Crystal  Symmetry  Case  Theory  Lowest optical phonon at the zone centre (negative if imaginary) [cm⁻¹]
CsCl-type CoGa  -  (001) biaxial strain, ε = -4.5%  PET-MAD-S 1.6 (machine-learned potential)  243.0
ordered Mg$_{0.25}$Zn$_{0.75}$O  P3m1  +1.5% [0001] uniaxial strain  DFT-PBEsol  77.14